Computed values

tetragonal Ga2MgTe4 in I-42m, #121, (101)-oriented surface, 5.4 Å thick film; HSE06; calculated smallest direct gap: 2.071 eV
monoclinic Mg3ScZr2 in C2/m, #12, neutral magnesium vacancy (V_Mg) (next to 8 Mg, 2 Sc and 2 Zr), 36-atom simulation cell, with respect to the elemental phases; r2SCAN+D3(BJ); energy of formation: 1.68 eV
tetragonal MoNTa in P4/nmm, #129, (110)-oriented surface, 6.5 Å thick film; r2SCAN; WF: 3.78 eV
orthorhombic Ge3Pd2 in Pnma, #62, (001)-oriented surface, 6.3 Å thick film; HSE06; density of states N(E) averaged over approximately E_F ± 0.2 eV: 0.367 states/eV per atom
tetragonal Ag3BaSn in I4mm, #107, (100)-oriented surface, 5.0 Å thick film; r2SCAN; density of states N(E) averaged over approximately E_F ± 0.2 eV: 0.535 states/eV per atom
orthorhombic BiHfTi in Pnma, #62, (001)-oriented surface, 9.1 Å thick film; r2SCAN; density of states N(E) averaged over approximately E_F ± 0.2 eV: 0.925 states/eV per atom
MoBiO4 in Pnc2, (010) surface, 5.4 Å film; LDA; total magnetic moment per atom: 0.00 Bohr magnetons per atom
orthorhombic CoNi3Si4 in Pmc21, #26, (110)-oriented surface, 8.5 Å thick film; r2SCAN; WF: 4.71 eV
chalcopyrite zinc germanium arsenide, silver at the germanium position (Ag_Ge), site fraction 1/8; LDA (remark: doubtful: it includes the strain energy of another functional's geometry); substitution energy E_sub: 2.02 eV
La3ZnAl3Si2 in P-62m, (10-10) surface, 12.5 Å film; r2SCAN; surface energy γ: 1.00 J/m2
rhombohedral Al2CdO6Sn in R3, #146, neutral tin vacancy (V_Sn), 40-atom simulation cell, with respect to the elemental phases; r2SCAN; energy of formation: 10.38 eV
trigonal S6Sn2Zr in P-31m, #162, ultrathin sheet, 1-layer slab; r2SCAN+D3(BJ); energy of cleavage: 0.28 J/m2
orthorhombic ordered Sn0.6Ge0.4 in Imm2, #44; PET-OMAD-S (machine-learned potential); VRH shear modulus G: 21.08 GPa; polycrystalline Young's modulus (Hill): 54.92 GPa; highest Gamma-point phonon wavenumber of the calculated cell: 243.4 cm-1; Voigt-Reuss-Hill Poisson ratio ν_VRH: 0.303; Vickers hardness predicted by an empirical model: 3.183 GPa; longitudinal wave velocity of the polycrystalline aggregate: 3.638 km/s
CoNiAuAgSn4 in Cm; r2SCAN; density of states N(E) averaged over approximately E_F ± 0.4 eV: 0.517 states/eV per atom; VRH shear modulus G: 40.30 GPa; polycrystalline Young's modulus (Hill): 106.9 GPa; mixing enthalpy with respect to C2/m Ni2AuAgSn4 and C2/m Co2AuAgSn4: 1.132 meV per atom; Voigt-Reuss-Hill Poisson ratio ν_VRH: 0.327; longitudinal wave velocity of the polycrystalline aggregate: 4.049 km/s
rhombohedral As2GeTe4 in R-3m, #166, ultrathin sheet, 1-layer slab; TASK; electron affinity χ: 3.91 eV
NaCaLaF6 in P3, Hf substituting for La, 1 in 6; HSE06 (remark: doubtful: the cell isn't fully relaxed); substitution energy E_sub: 4.99 eV
monoclinic CaCuLaTe3 in P21/m, #11; HSE06; formation enthalpy: -1.40 eV per atom
hexagonal SZr2 in P63/mmc, #194, neutral sulfur vacancy (V_S), supercell of 24 atoms; HSE06; density of states N(E) averaged over approximately E_F ± 0.4 eV: 0.410 states/eV per atom
NTi2Zn MAX phase, bismuth at the titanium position (Bi_Ti), dopant: Bi, 6.25%; PBEsol; density of states N(E) averaged over approximately E_F ± 0.4 eV: 0.502 states/eV per atom
orthorhombic AsCoMg in Pnma, #62, (010)-oriented surface, 3.9 Å thick film; PBEsol; calculated E_gap: 0.00 eV
SrAg2Al2 in P4/nmm, (110) surface, 8.8 Å film; PBEsol; density of states N(E) averaged over approximately E_F ± 0.2 eV: 0.593 states/eV per atom
Ca2Al2O5 in Ima2, Ru substituting for Al (4-fold site), 1 in 8; HSE06; calculated gap between the highest occupied and lowest unoccupied levels: 2.748 eV; total spin moment per cell: 3 μ_B; largest local magnetic moment (spin contribution): 1.779 μ_B
trigonal LaLi2NaP2 in P-3m1, #164; HSE06; mean atomic volume: 19.0 Å³/atom
tetragonal La3O2Sn in I4/mmm, #139, neutral native lanthanum interstitial (La_i), supercell of 30 atoms; PBEsol; density of states N(E) averaged over approximately E_F ± 0.4 eV: 0.501 states/eV per atom